Simulation summary

Compound	System	Functional	Remark	Shift of the vacuum level by the adsorbate (relative to the adsorbate-free surface) [eV]
(101)-oriented α-cristobalite SiO2 with 4.9 × 10¹⁴ surface Si-CH3 groups/cm²	reacted acetylacetone (enol) (turned into C6H11O2 (with CH3 from the slab, on Si)), coverage 0.61 per nm²	r2SCAN on r2SCAN+rVV10 geometries	other products may be lower	-0.02